1. Sn3GeS4 (Pm), T = 600 K: r2SCAN+rVV10 size of cubic forces relative to harmonic forces in per cent for classical thermal motion 30, Γ_4ph as a percentage of Γ_total for heat-carrying phonons 16, percentage of lattice thermal conductivity from wave-like tunnelling 15